Simulation summary

formula  system  method  remark  interatomic distance r(Si-B) for the bond to the departing group [angstrom]  magnitude of the imaginary vibrational frequency [1/cm]
first transition state in the aqueous cleavage of the Si-B bond of Si(OH)3-BH3⁻ (a cluster model of boron-doped silicon) by F⁻  3 further explicit waters, etchant at 1 mol/L, dissociative path; at this point: H transfer  B3LYP-D4/C-PCM  continuum solvation is poor at so high a charge  2.016  370